When CdHg3S4 (P-43m) is calculated with r2SCANh, the calculated smallest direct gap is 0.720 eV.
When C2N2 (Pbca) (-1% equibiaxial strain in (001)) is calculated with PET-OMat-S+D3(BJ) (machine-learned potential), the volume is 17.7 Å³/atom.
We ran AM05 on InPbBi (Pnma) (remark: doubtful) and found that its density of states within about 0.4 eV of the Fermi level is 0.491 states/eV per atom.
When Mg4SSe2Te (C222) (+1.6% axial strain in the [001] direction) is calculated with HSE12s, the calculated band gap is 3.23 eV.
When hcp Fe (uniaxial [1-100] strain of +3%, laterally clamped) is calculated with r²SCAN, the mean distance to the nearest neighbour is 2.391 Å, the shortest distance from Fe to its first shell of neighbours is 2.391 Å and the longest distance from Fe to its first shell of neighbours is 2.489 Å.
We ran HSE06 on MgCd2Zn2O5 (C222) (remark: doubtful: it includes the strain energy of another functional's geometry) and found that its energy relative to the I-4m2 order is -4.020 meV/atom.
We ran WC on Ti4InN2S (P-6m2) (remark: doubtful: it includes the strain energy of another functional's geometry) and found that its formation energy is -1.63 eV/atom.
We ran HSE06 on LaAu2InO4 (C2/m) and found that its calculated band gap is 2.48 eV.
We ran OFR2 on NaTe (P63/mmc) (at 0.5 GPa) and found that its density of states within about 0.4 eV of the Fermi level is 0.417 states/eV per atom.
We ran r²SCAN on Zr3Rh2PdAlIn2 (Amm2) (-1% equibiaxial strain in (001)) and found that its longest distance from Al to its first shell of neighbours is 3.100 Å and its strain normal to the (001) plane is 0.983 %.
When Pb3Si13 (R3m) (pressure: 6 GPa) is calculated with GGA-PBEsol, the volume is 21.4 Å³/atom.
When MnPdN2 (I-42d) is calculated with optB86b-vdW, the density of states within about 0.2 eV of the Fermi level is 0.796 states/eV per atom.
We ran GGA-PBEsol on Mo2As3 (C2/m) (-1.6% equibiaxial strain in (001)) and found that its volume is 16.5 Å³/atom.
When LaY4In5 (P4/mmm) is calculated with r²SCAN, the volume is 27.3 Å³/atom.
When CrPt2Cd (P4/mmm) (+2.4% uniaxial strain along [110], other dimensions held) is calculated with GGA-PBEsol, the net magnetic moment is 0.00 μB/atom.
When Ag3In5 (Cm) is calculated with r²SCAN, the formation energy is 0.02 eV/atom.
When Ba2NiPtSe6 (P-3m1) is calculated with PET-OMAD-S (machine-learned potential), the lowest optical phonon at the zone centre (negative if imaginary) is 16.53 cm⁻¹.
When Ca3PbSe4 (P4/mmm) is calculated with MACE-MPA-0 (machine-learned potential), the volume is 27.6 Å³/atom.
We ran MACE-MPA-0 (machine-learned potential) on Pb2Lu2O5 (P4/mmm) (remark: without LO-TO splitting) and found that its highest zone-center phonon frequency is 704 cm-1.
We ran r2SCAN+D3(BJ) on cubic NO2 (Im-3) and found that its shear modulus (Hill average) is 9.64 GPa, its Young's modulus (Hill average) is 23.48 GPa, its elastic constant C11 is 32.01 GPa, its elastic constant C12 is 4.86 GPa and its elastic constant C44 is 7.64 GPa.
When B8P6SbAs (Amm2) (-2.4% axial strain in the [001] direction) is calculated with GW (G0W0 from r2SCAN), the calculated smallest direct gap is 1.570 eV.
When NaBa3Ta2O9 (P-3m1) (+3.6% [1-100]/[11-20] shear strain) is calculated with HSE06, the calculated band gap is 0.00 eV.
We ran PBE0 on Cd3CaO4 (Cmmm) and found that its calculated smallest direct gap is 2.213 eV.
When Sr4In2Ag6Sn3Ge5 (Fmm2) is calculated with HSE06, the volume is 23.9 Å³/atom.